DFT-r2SCAN gives BeCu2Br2Cl2 (space group Fmm2) a formation enthalpy of -0.91 eV per atom.